First-principles data

Calculations on V3Mo (space group P4/mmm, no. 123) with HISS+SOC yield a density of states within about 0.2 eV of the Fermi level of 0.875 states/eV per atom and a mean Fermi velocity of 5.709 10⁵ m/s.
With r2SCAN+SOC, we obtain for MgTi2Ir (space group Fm-3m, no. 225) a density of states within about 0.2 eV of the Fermi level of 0.898 states/eV per atom and a mean Fermi velocity of 2.218 10⁵ m/s.